Computed values

## Pt diffusion along the Σ5 (310)[001] symmetric tilt grain boundary in fcc Cu
r²SCAN results
remark: this method missed its lab check
substitutional Pt energy relative to the most stable Pt site there: 0.00 eV
relative energy of the substitutional Pt–vacancy pair on Cu sites, referenced to the most stable Pt state there: 0.69 eV
excess energy of interstitial or interstitialcy Pt over the most favorable Pt state there: 0.31 eV